Computed values

- La₃Si₃Sb (P4/mmm): DFT (r2SCAN) V/N 30 Å³/atom